- a-InGaZnO₄ (cooling rate 3 K/ps), In atom (neighbours O at 2.08, 2.10, 2.11, 2.13 and 2.32 Å; nearest metal Ga at 3.14 Å; 3.81 Å from the defect) at an O vacancy (charge +1; the missing O was bonded to 1 In, 1 Ga and 2 Zn; nearest metals Ga at 1.6 Å, In at 2.1 Å, Zn at 2.5 Å, Zn at 2.5 Å and Zn at 3.7 Å): LAK on r2SCAN geometries (remark: a learned potential made the glass; this form is never the stable one in HSE06) site-projected s spin magnetisation (PAW sphere) 0.003 electrons, p-projected spin density integrated over the atomic PAW sphere 0.000 electrons, d-orbital spin population in the atom's PAW sphere 0.000 electrons